Computed values

[r2SCAN+rVV10] amorphous La2Si2O7, reaction La-O + H2 → La-H + H-O of one molecule with one La-O bond, at one 2.36 Å bond picked for a low transition state and for a low product, with the attacked La bonded to 7 O, and the leaving O to 3 La at angles of 109° and 110° to the bond, in the product (remark: a learned potential made the glass; other bonds change too; the attacked bond doesn't fully break): internuclear distance r between the attacked lanthanum and the leaving oxygen = 2.59 angstrom, r(La_attacked–H_mol) for the molecule's attacking atom = 2.37 angstrom, attacking hydrogen–transferred hydrogen separation = 2.91 angstrom, d(O_leaving–H_transferred) = 0.98 angstrom